Calculated properties

Task: estimate the PBEsol on HSE06 geometries result for Si substituting for Hf complexed with C substituting for O in ferroelectric orthorhombic HfO2 (charge +1, spin 1/2, on the O site with 4 Hf at a mean 2.18 Å, about C1 symmetry, nucleus: O with 3 Hf at 2.02 to 2.14 Å, 3.14 Å from the atom with the most spin) (remark: the electron may be partly the host's own).
Answer: isotropic ¹⁷O hyperfine coupling a -6.79 MHz, axial ¹⁷O hyperfine coupling b (A∥ = a + 2b) -3.34 MHz, quadrupole coupling eQVzz/h of ¹⁷O 0.98 MHz and net spin on the atom (in its Voronoi cell) 0.027 electrons

Q: What does PBEsol on HSE06 geometries give for Hg substituting for Al in α-Al2O3 (R-3c) (charge +2, spin 1/2, about C1 symmetry, nucleus: O with 3 Al at 1.89 to 2.02 Å and 1 Hg at 2.00 Å, 2.82 Å from the atom with the most spin)?
A: The isotropic ¹⁷O hyperfine coupling a is -6.83 MHz, the axial ¹⁷O hyperfine coupling b (A∥ = a + 2b) is -6.98 MHz, the quadrupole coupling eQVzz/h of ¹⁷O is -9.14 MHz and the net spin on the atom (in its Voronoi cell) is 0.038 electrons.

Task: estimate the DD-PBE0 on HSE06 geometries result for Pd substituting for Zr in monoclinic ZrO2 (charge +1, spin 1/2, about C1 symmetry, nucleus: O with 3 Zr at 2.05 to 2.21 Å, 2.76 Å from the atom with the most spin) (remark: a lower, rearranged state exists).
Answer: isotropic ¹⁷O hyperfine coupling a -8.27 MHz, axial ¹⁷O hyperfine coupling b (A∥ = a + 2b) -8.55 MHz and net spin on the atom (in its Voronoi cell) 0.049 electrons